We ran HISS on Y₃Pd₂Ga (space group P4/mmm, #123) and found that its average DOS within approximately ±0.4 eV of the Fermi level is 0.433 states/eV per atom.

When TaFePd₁₄ (space group P4/mmm, #123) is calculated with DFT (LDA), the average DOS within approximately ±0.4 eV of the Fermi level is 1.024 states/eV per atom, the spin polarization P close to the Fermi level is -10.41 % and the max. atomic spin moment m_s is 3.172 μB.

When a neutral Al vacancy in YMnAlS₄ (space group Imma, #74) (cell size N_atoms = 28) is calculated with DFT-PBEsol (remark: not the ground state), the average DOS within approximately ±0.4 eV of the Fermi level is 0.251 states/eV per atom, the spin polarization P close to the Fermi level is 76.16 %, the total spin magnetic moment of the cell is 16.95 μB and the max. atomic spin moment m_s is 3.721 μB.

When a neutral Ru vacancy (site 1 of 2) in Ru₃CoRh₂Al₆ (space group Cmmm, #65) (cell size N_atoms = 36) is calculated with DFT-r2SCAN, the average DOS within approximately ±0.4 eV of the Fermi level is 0.398 states/eV per atom.

We ran DFT-PBEsol on Ti4Ru2Fe4Ir2Zn3Ga (space group Fmm2) and found that its average DOS within approximately ±0.4 eV of the Fermi level is 0.911 states/eV per atom, its spin polarization P close to the Fermi level is -57.58 %, its max. atomic spin moment m_s is 1.406 μB and its E_mix (ref. Ti₂RuFe₂IrGa₂ and Ti₂RuFe₂IrZn₂, both P4̄m2) is 4.653 meV atom⁻¹.

When a neutral Ca vacancy (20-fold site) in Ca3Ag2Al7 (space group R-3m) (48-atom cell) is calculated with DFT-PBEsol, the average DOS within approximately ±0.4 eV of the Fermi level is 0.408 states/eV per atom.

When a neutral Mg vacancy (11-fold site) in Mg₅Sn₂ (space group C2/c, #15) (cell size N_atoms = 28) is calculated with DFT (LDA), the average DOS within approximately ±0.4 eV of the Fermi level is 0.335 states/eV per atom.

When TiNb₄WC₄ (space group P1̄, #2) is calculated with r2SCAN+SOC, the average DOS within approximately ±0.4 eV of the Fermi level is 0.387 states/eV per atom.

We ran HSE12s on a substitutional Zr impurity at the Ta site (site 2 of 2) in ordered Ta₀.₂₅Nb₀.₇₅P (space group Cm, #8) (1 in every 4 substituted) (remark: doubtful: the average over energy may be far from the value at the Fermi level itself, and can even change the other way) and found that its average DOS within approximately ±0.4 eV of the Fermi level is 0.227 states/eV per atom.

We ran BLYP on Sr₂Ni₃Pd₃Sn (space group P1, #1) and found that its average DOS within approximately ±0.4 eV of the Fermi level is 0.904 states/eV per atom and its E_mix (ref. Sr₂Pd₆Sn and Sr₂Ni₆Sn, both C2/m) is 15.47 meV atom⁻¹.

When a Zn substitutional in diamond cubic Sn (1 in every 32 substituted) is calculated with r2SCAN+rVV10 (remark: doubtful), the average DOS within approximately ±0.4 eV of the Fermi level is 0.244 states/eV per atom.

When a neutral Pd vacancy (site 1 of 4) in Cr₂Pd₉Sb (space group P4/mmm, #123) (cell size N_atoms = 24) is calculated with DFT-r2SCAN, the average DOS within approximately ±0.4 eV of the Fermi level is 0.907 states/eV per atom, the spin polarization P close to the Fermi level is 44.27 %, the total spin magnetic moment of the cell is 13.56 μB and the max. atomic spin moment m_s is 3.522 μB.

We ran optB88-vdW on half-Heusler YbNiSb (remark: 4f moments left out) and found that its average DOS within approximately ±0.4 eV of the Fermi level is 0.939 states/eV per atom and its max. atomic spin moment m_s is 0.000 μB.

When ordered Mo₀.₅W₀.₅Ni₂Si₃ (space group Pm, #6) is calculated with DFT-r2SCAN, the average DOS within approximately ±0.4 eV of the Fermi level is 0.241 states/eV per atom and the E_mix (ref. MoNi₂Si₃ and WNi₂Si₃, both Pmc21) is -0.165 meV atom⁻¹.

When a neutral Sb-on-Hf antisite (3-fold site) in Hf3C2Sb (space group P63/mmc) (48-atom cell) is calculated with DFT-r2SCAN, the average DOS within approximately ±0.4 eV of the Fermi level is 0.324 states/eV per atom.

When a substitutional Ti impurity at the Sc site in ScIrSn (space group P4/nmm, #129) (1 in every 8 substituted) is calculated with OFR2 (remark: doubtful: the average over energy may be far from the value at the Fermi level itself, and can even change the other way), the average DOS within approximately ±0.4 eV of the Fermi level is 0.473 states/eV per atom.